formula, case, theory, remark, ¹⁷O quadrupole coupling constant (C_Q) [MHz]
InGaZnO4 in a low-density amorphous state at 5.53 g/cm³, "O atom (bonded to 3 Ga; 2.78 Å from the defect) at an O vacancy (charge 0; the missing O was bonded to 1 Ga and 3 Zn; nearest metals Zn at 1.7 Å, Ga at 1.8 Å, Zn at 2.2 Å, Zn at 3.3 Å and Zn at 3.5 Å)", LAK on r²SCAN geometries, such values missed their lab check; a learned potential made the glass, 4.26